NaSnSi3P4 in C2/m; a learned potential, on slabs that it relaxed and DFT didn't; mean surface energy of the equilibrium shape, from slabs that a learned potential relaxed and DFT didn't: 0.36 J/m²; share of the equilibrium shape on its main form of face, from slabs that a learned potential relaxed and DFT didn't: 41 %; flatness of the equilibrium shape, from slabs that a learned potential relaxed and DFT didn't: 1.27; elongation of the equilibrium shape, from slabs that a learned potential relaxed and DFT didn't: 2.66; sphericity of the equilibrium shape, from slabs that a learned potential relaxed and DFT didn't: 0.77
Sc₃Zr₃Ni₂ in Cm; DFT-r2SCAN; energy of formation: -0.21 eV/atom
(0001) LiZrTiTaC₂S₂ surface in R3̄m; DFT-r2SCAN; work function: 2.04 eV
Li₂MgHf₂N₄ in R3̄m; DFT-r2SCAN; density: 7.96 g/cm³; energy above competing phases: 9 meV/atom; cohesive energy: 5.60 eV/atom